Computed values

- bare (001) surface of monoclinic HfO2, surface Hf atom (bonded to 6 O; 0.9 Å below the adsorbate-free surface's top heavy atom) beside reacted iPrOH (split into C3H7O (on Hf) and H (on O)), coverage 0.95 per nm²: HSE06 ΔSCF on r2SCAN+rVV10 geometries (remark: its lab check passed, but had no case like this; the surface is metastable, as it has a lower form; its calibration, in a metal, may not carry over; other products may be lower; less sure for a transition metal in a compound) Hf 4f7/2 binding energy (referenced to the vacuum level of the adsorbate-free surface, calibrated to one measured line) 22.20 eV